First-principles data

PdPtBrCl3, sheet / PBEsol / mixing enthalpy ΔH_mix with respect to PdPtCl4 and PdPtBr4 in the same 2D structure 2.602 meV per atom
ordered PdPtBr3.5Cl0.5, two-dimensional structure / PBEsol / mixing enthalpy ΔH_mix with respect to PdPtCl4 and PdPtBr4 in the same 2D structure 3.084 meV per atom